At the the study of a defect (r²SCAN+rVV10, against HSE06's band edges) level, an interstitial H atom (H$_{i}$) in CsAlS$_2$ (C2/c, monoclinic) shows a defect's formation energy in mid-gap, under the growth that favours it of 2.26 eV. According to our DFT code (PBEsol), Si: the Si(001) surface with 4 N and 2 H added, structure 15138b has an energy from the start of -3.07 eV. According to BEEF-vdW, Pt$_2$GaPb$_2$ (P-3m1, trigonal) (compare: unasked) has a formation energy in BEEF-vdW of -0.286 eV per atom and a spread of the formation energy over BEEF-vdW's ensemble of 0.066 eV per atom. According to hybrid DFT (HSE06), AlOBr (Pca21) has a calculated band gap of 4.4 eV. At the DFT (r2SCAN) level, LaMgPd$_2$ (Fm-3m, cubic) shows a volume of 21 Å³/atom. At the r²SCAN+rVV10 level, the (111) surface of half-Heusler ZrNiSn (F-43m) (no spin) shows a surface energy of 2.1 J/m2. At the VASP (PBEsol with hybrid band edges) level, SnS with Na impurities at 10^16.4 cm⁻³, grown at 700 °C under conditions corresponding to 1 on a scale from anion-poor (0) to anion-rich (1) shows a log10 of the holes per cm³ of 19.87, an acceptor level of 0.00140 eV, a log10 of the solubility per cm³ of 20.55 and a supersaturation of -1.01 eV. At the DFT (r2SCAN) level, CsAgCu$_2$S$_2$ (C2/m, monoclinic) shows a volume of 29 Å³/atom. According to DFT (r2SCAN), KCdP (P6$_3$/mmc, hexagonal) has a calculated band gap of 0.7 eV. At the DFT (r2SCAN) level, RhPdSi$_2$ (P2$_1$/c, monoclinic) shows a net magnetic moment of 0.0 μB/atom. At the HSE (33% exact exchange) defect energies in mass action level, GaAs with Mg impurities at 10^19.8 cm⁻³, grown at 1000 °C under conditions corresponding to 0.72 on a scale from anion-poor (0) to anion-rich (1) shows a log10 of the holes per cm³ of 19.76, a log10 of the solubility per cm³ of 19.41 and a supersaturation of 0.189 eV. According to DFT (r2SCAN), YbNiGe (Pnma, orthorhombic) has a volume of 17 Å³/atom. According to r²SCAN+rVV10, against HSE06's band edges, interstitial H in Cs2PdBr4 (P4/mmm) has an interstitial hydrogen's donor level below the conduction-band bottom of 1.36 eV, a defect's acceptor level, above the valence-band top of 2.75 eV and a defect's deepest level, from the nearer band edge of 1.36 eV. According to HSE (33% exact exchange) with PBEsol spin-orbit shift, ZnTe doped to 10^18.3 cm⁻³ with arsenic, grown at 1000 °C in 10^−1 bar of hydrogen with the anion chemical potential a fraction 0.45 of the way from the anion-poor to the anion-rich limit, and subsequently annealed at 500 °C has an acceptor level of 0.0481 eV. At the r²SCAN+rVV10 level, Lu$_3$InSe$_6$ (C2/m, monoclinic) shows a formation energy of -1.7 eV/atom. At the DFT (PBEsol) level, a 2:1 NC:As mixed monolayer on the carbon face of cubic (3C) SiC(111) strained by −3% (remark: counted from the hydrogen-terminated face) shows an added surface stress of -5.54 N/m. At the DFT (r2SCAN) level, AcTcSi (P4/nmm, tetragonal) shows a net magnetic moment of 0.0 μB/atom. According to DFT (PBE), a (110) slab of WSi (P4/nmm, tetragonal) has a surface energy of 2.3 J/m2. According to r²SCAN+rVV10, SnSbTe (P3m1) has an exfoliation energy of 29.2 meV/Å² and an exfoliation energy without the dispersion term of 12.7 meV/Å². At the r²SCAN hyperfine tensor level, ClV (q = +1) with one back-site Ge and one side-site Sn in zinc-blende SiC under applied strain components of +0.3%, +2% and −2% shows a dipolar coupling b of ¹³C at C1 of 20.5 MHz. According to DFT (r2SCAN), an interstitial He atom (He$_{i}$) in Zr$_2$Al$_3$ (Fdd2, orthorhombic) has a binding energy of one added He atom of -2.74 eV, a volume that one added He atom takes up of 5.5 Å³ and a change of the cell's net moment with one He atom added of 0.00 μB. At the r²SCAN+rVV10 level, Ce$_8$B$_4$C$_5$N$_3$ (Cm, monoclinic) shows an energy above competing phases of 35 meV/atom and a states at Fermi level of 0.52 per eV per atom. According to DFT (r2SCAN), an interstitial H atom (H$_{i}$) in ZrNiCuSi$_2$ (P4/nmm, tetragonal) has a binding energy of one added H atom of -0.73 eV, a volume that one added H atom takes up of 2.2 Å³ and a change of the cell's net moment with one H atom added of 0.00 μB. At the DFT (r2SCAN) level, CaCeBi2O6 (C2/m) shows a calculated band gap of 1.6 eV. At the RPBE level, the Pd/Cu/Ru(0001) surface strained by −0.2% and held at 190 °C shows a d-band centre of -1.96 eV and a lowest exchange energy with the second layer of -0.08 eV. According to r²SCAN+rVV10, PbHfS$_3$ (Pnma, orthorhombic) has a net magnetic moment of 0.0 μB/atom. At the DFT code (LDA, rigid bands) level, H|Ge1Si1|Br at −2% strain with 5×10¹² electrons per cm² shows a Stark shift of the gap of 28 meV. According to an optimally tuned hybrid with spin-orbit coupling, Li$_4$TeCl$_2$ (Fddd, orthorhombic) has a calculated band gap of 5.8 eV. At the DFT (r2SCAN) level, CuZnS$_2$ (I-42d, tetragonal) shows a volume of 18 Å³/atom. According to DFT (r2SCAN), LiYTiO$_4$ (Pnma, orthorhombic) has an electronic permittivity by r2SCAN of 3.54. According to r²SCAN+rVV10, a (100) slab of cubic scandium(III) fluoride has an ionization energy of 10.0 eV. According to HSE06+D3, HfCl2 (R-3m) has a calculated band gap of 1.4 eV.